crystal, space group, system, theory, average Mössbauer isomer shift (IS) referenced to InSb [mm/s]
SnSb₆Te₁₀, "R3̄m, rhombohedral", 121Sb Mössbauer spectroscopy, r2SCAN+rVV10, -6.13
Ni₄Sr₂GeSb₃, "P4̄m2, tetragonal", 121Sb Mössbauer spectroscopy, r²SCAN, 1.59